First-principles data

crystal & space group & theory & result \\
\hline
VCdCuO4 & Cmcm & DFT (LDA) & ΔH_f -1.8 eV atom⁻¹ \\
Al3GaPSb3 & Amm2 & hybrid DFT (HSE06) & theoretical VBM–CBM gap 0.4 eV \\
Ti2CSb & R-3m & DFT (r2SCAN) & ρ_0λ within the basal plane 6.851 10⁻¹⁶ Ω m²; c-axis resistivity scaling figure of merit (ρ_0λ) 17.91 10⁻¹⁶ Ω m² \\
NiZr2Hf & P4/mmm & hybrid DFT (HSE06) & theoretical VBM–CBM gap 0.0 eV \\